Crystal; Symmetry; Case; Theory; Remark; Result
monoclinic HfO2; P21/c; Si on Hf's site next to Sn on Hf's site, charge +1, spin 1/2, about C1 symmetry, nucleus: Hf with 7 O at 2.02 to 2.28 Å, 2.15 Å from the atom with the most spin; DD-PBE0 on HSE06 geometries; the isotropic part lacks core polarization; "A_iso(¹⁷⁷Hf) -11.8 MHz; ¹⁷⁷Hf anisotropic hyperfine parameter b (A∥ = a + 2b) 1.09 MHz"
non-crystalline In–Ga–Zn oxide with [In]:[Ga]:[Zn] = 1:3:6; -; "12 O atoms (those within 4 Å of the defect) at an O vacancy (charge 0; the missing O was bonded to 1 Ga and 3 Zn; nearest metals Zn at 1.7 Å, Zn at 1.7 Å, Zn at 1.9 Å, Ga at 2.1 Å and Ga at 3.3 Å)"; r2SCAN; "not checked against measurements; a learned potential made the glass"; average initial-state O 1s core-level binding energy shift relative to the same atoms in the defect-free structure 0.04 eV
reactant complex of the gas-phase protolysis Nb((CH3)3CN)(N(CH3)2)3 + (CH3)3CNH2 → Nb((CH3)3CNH)((CH3)3CN)(N(CH3)2)2 + HN(CH3)2; -; 2S+1 = 1; r²SCAN-D4//ωB97X-D3(BJ); not checked against measurements; enthalpy relative to the separated reactants at 298 K -34.0 kJ mol⁻¹
initially unpassivated 4H-SiC(112̄0) with 14.9 nm⁻² adsorbed S; -; 1.07 nm² surface cell; RPBE//r²SCAN+rVV10; "a rebuilt layer, which a real surface needn't reach; r2SCAN+rVV10 missed its lab check on level shifts"; vacuum-level shift ΔE_vac from the unmodified surface, with the slab-interior potential as reference 0.39 eV